| formula | space group | functional | bulk modulus [GPa] |
|---|---|---|---|
| CsTa14Nb4W4As4 | P4/mmm | r2SCAN | 99 |
| MgFe6Sn6 | Immm, orthorhombic | r2SCAN | 99 |